First-principles data

- Q³ α-cristobalite SiO2(101) surface (4.9 SiOH nm⁻²), band of the Si-O stretch of OH bonded to Si (mixed with the motion of the slab's own bonds; the higher in wavenumber of 2 such; 2 modes per cell) at the reacting site after the step O-SiMe3* + AlMe3 → O-AlMe2* + SiMe4 (earlier: SiMe3(NMe2) binds at O-H and loses NMe2 as HNMe2), supercell cross-section 1.6 nm²: DFT-PBEsol (remark: not checked against measurements; the product may have lower forms) IR intensity per cell with the field normal to the surface 13 km/mol